- H⁺ release from aqueous [Sc(C<sub>6</sub>H<sub>6</sub>O<sub>7</sub>)(H<sub>2</sub>O)<sub>4</sub>]⁺ to form dissolved [Sc(C<sub>6</sub>H<sub>5</sub>O<sub>7</sub>)(H<sub>2</sub>O)<sub>4</sub>], ligand, in any protonation state: citrate: ωB97M-V/C-PCM//B3LYP-D4 with no outer waters and a literature proton hydration energy (remark: the same calculation in ωB97M-V/SMD missed its lab check) negative base-10 logarithm of the acid dissociation constant at 25 °C -1.8
- BP (F-43m), in shear on (111) along [11-2], other stresses relaxed: r²SCAN shear stress based on instantaneous area at a shear strain γ of 21% 22.9 GPa, shear stress based on instantaneous area at a shear strain γ of 24.5% 24.5 GPa, shear stress based on instantaneous area at a shear strain γ of 28% 25.8 GPa, shear stress based on instantaneous area at a shear strain γ of 31.5% 26.7 GPa, shear stress based on instantaneous area at a shear strain γ of 35% 27.6 GPa, shear stress based on instantaneous area at a shear strain γ of 38.5% 28.5 GPa
- Ga vacancy near the interface of SiO<sub>2</sub> on the polar faces of GaN, 3.3 Å into GaN from interface 1, Ga-face (0001) GaN against SiO<sub>2</sub>, site bonded to 4 N, E<sub>F</sub> at the GaN VBM, μ_Ga from α-Ga: HSE06 (remark: one site in one model; not converged with the cell's size; a hybrid's energy for a metal is a doubtful reference; not checked against measurements) ΔE<sub>f</sub>, charge state -2 10.18 eV, ΔE<sub>f</sub>, charge state -3 12.37 eV
- a-HfO<sub>2</sub> functionalized with OH at 6.7 groups/nm², N atom (in C9H17N2Zr; bonded to 2 C and Zr) of the adsorbed product of the step O-H* + ZrCp(NMe2)3 → O-Zr(C5H5)(NMe2)2* + HNMe2, coverage 0.84 × 10¹⁴ cm⁻²: HSE06 ΔSCF on r2SCAN+rVV10 geometries (remark: not checked against measurements; one small patch, and a learned potential made the glass; the product may have lower forms) N 1s core-level binding-energy shift relative to N bonded to 2 C and Zr in gaseous ZrCp(NMe2)3, averaged over 3 such atoms -0.94 eV
- NH-terminated TiN(111) (1 ML of NH on the sites of the next N layer), surface N atom (bonded to 2 H and 3 Ti; donating 2 H bonds to N; 0.2 Å above the adsorbate-free surface's top heavy atom) beside adsorbed atomic H, coverage 1.08 × 10¹⁴ cm⁻²: r2SCAN+rVV10 (remark: an idealized termination) d_N-H 1.02 Å, shortest N-Ti bond distance 2.13 Å, longest N–Ti bond 2.27 Å, shortest donated H···N hydrogen-bond length 2.31 Å
- reactant complex of the gas-phase protolysis Pt(CH3)2(cod) + HBr → Pt(CH3)(cod)Br + CH4, singlet; cod: 1,5-cyclooctadiene: ωB97X-D3(BJ) r(H–C) for the bond made in the reaction 2.61 Å, Mayer bond order of the H–C bond formed in the reaction 0.00
- Si(100)-(2×1):Cl with one Cl per dimer Si atom, one impact of a neutral 75 eV Ar atom, impinging along the normal, 0.1 Å off the middle of the widest gap between top atoms, lateral distances 1.90 Å to Si sitting 1.2 Å below the top and 0.15 Å to Si sitting 2.5 Å below the top, 0 K slab, depths referenced to the host's top atom (positive below, negative above): r2SCAN molecular dynamics (remark: one trajectory, not a mean) total kinetic energy of the slab atoms after 523.4 fs 2.93 eV
- reaction Ru(tmm)(CO)3* → Ru(tmm)(CO)2* + CO* on Al-terminated RuAl(100) precovered with 3.1 CH3CH(CH2)CH3 per nm², 1.61 nm² cell, tmm: trimethylenemethane: harmonic transition-state theory on optB88-vdW//rev-vdW-DF2 (remark: the same calculation in rev-vdW-DF2 missed its lab check on clean surfaces' barriers; may be too fast, as any rise to the separated fragments isn't counted) log10(k<sub>f</sub>/s⁻¹) at 200 °C 5.0, log10(k<sub>f</sub>/s⁻¹) at 300 °C 6.1, log10(k<sub>f</sub>/s⁻¹) at 400 °C 6.9
- amorphous La2Si2O7, reaction La-O + H2S → La-SH + H-O of one molecule with one La-O bond, at one 2.43 Å bond picked as typical, with the attacked La bonded to 6 O, and the leaving O to 1 Si and 2 La at angles of 116° and 136° to the bond: r2SCAN on r2SCAN+rVV10 geometries (remark: barely checked against measurements; a learned potential made the glass; other bonds change too; probably about 0.2 eV too low, to judge by coupled cluster on molecules; the search is unsure in glasses with a metal; the attacked bond doesn't fully break; a higher saddle may lie on the way) energy of the transition state with respect to the separated reactants (free molecule and glass) 1.84 eV, activation barrier ΔE‡ referenced to the molecule's most stable precursor state at the bond 0.66 eV
- 8-formula-unit perovskite SrZrO<sub>3</sub> cell containing 1 Y and 1 Ta in place of Zr atoms, lowest-energy configuration found, zero stress, space group P-1, pseudocubic axes with a ≤ b ≤ c: PBEsol (remark: the same calculation in PBEsol on the r2SCAN+rVV10 structure missed its lab check) optical dielectric constant ε<sub>opt</sub> (E ∥ a) 4.60, ε<sub>∞</sub> along b 4.63, clamped-ion dielectric constant in the c direction 4.64
- an adlayer of BH on Ir(100), 1.19 nm² cell: rev-vdW-DF2 (remark: at best metastable in rev-vdW-DF2) mean energy of formation per adsorbate from BH<sub>3</sub>(g) and H<sub>2</sub>(g) at 23.5 per nm² -1.60 eV
- Ru(10-10) at a terrace loading of 4.4 F/nm², etch step *RuF2 + *F → RuF3(g) (the Ru is an adatom, and takes F from the terrace), surface unit cell of 0.92 nm²: r2SCAN+rVV10 (remark: its electronic state is in doubt; r2SCAN+rVV10's magnetism here may be an artefact) interatomic Ru-F distance in the activated complex (bond made by the reaction) 2.84 Å, Ru-F distance at the transition state, a bond that the reaction breaks, shorter of two 1.96 Å, Ru-F interatomic distance at the saddle point, longer of two bonds the reaction breaks 2.72 Å, lower bound on the imaginary-mode wavenumber of the transition state 97 cm-1
- beta-Si3N4 (P63/m), C on Si's site next to Ti on Si's site, net spin 0 μB at charge -2 and 1 μB at charge -3, in a metastable form at charge -2: HSE06 + one-dimensional multiphonon theory (remark: it has rearranged away from the named sites; the repulsion is overstated; such values missed their lab check badly, and real capture can be far faster) direct multiphonon electron capture cross-section at 300 K, charge state -2 3.2e-22 cm², direct multiphonon electron capture cross-section at 150 K, charge state -2 8.6e-24 cm², direct multiphonon electron capture cross-section at 450 K, charge state -2 2e-21 cm², electron capture coefficient C<sub>n</sub> at 300 K by direct multiphonon capture, initial charge state -2 4.4e-15 cm³/s, local Arrhenius activation energy of the electron-capture cross-section σ<sub>n</sub> at about 300 K, trap charge -2 before capture 0.12 eV
- antipolar orthorhombic (Pbca) ZrO2 with Be on 3.12% of the cation sites and compensating vacancies on 1.56% of the O sites, clamped to the polar phase's (001) plane at +2% biaxial strain, in its own lowest orientation, one quasi-random Zr31BeO63 cell: LDA (remark: not checked against measurements) shortest pseudocubic lattice parameter 4.893 Å, intermediate pseudocubic lattice parameter 5.135 Å, longest pseudocubic lattice parameter 5.312 Å
- tantalum nitride (P-62m, #189), Rh dissolved, Δμ<sub>i</sub> ≤ 0 and vacancy E<sub>f</sub> ≥ 0 as the only bounds on the rich limits, no limits from other compounds: PBEsol on r2SCAN geometries (remark: the same calculation in r2SCAN missed its lab check; may not be converged with the cell's size; this route is in doubt) equilibrium activation energy Q for diffusion via Ta vacancies in the Ta-rich limit, measured from its lowest-energy site 6.59 eV, N-rich equilibrium activation enthalpy of diffusion via V_Ta, with its most stable site as the zero of energy 3.90 eV
- dinickel silicide (Pnma, #62), Rh dissolved, Δμ<sub>i</sub> ≤ 0 and vacancy E<sub>f</sub> ≥ 0 as the only bounds on the rich limits, no limits from other compounds: optB86b-vdW on r2SCAN geometries (remark: the same calculation in r2SCAN missed its lab check) equilibrium activation energy Q for diffusion via Ni vacancies in the Ni-rich limit, measured from its lowest-energy site 2.26 eV, Si-rich equilibrium activation enthalpy of diffusion via V_Ni, with its most stable site as the zero of energy 1.46 eV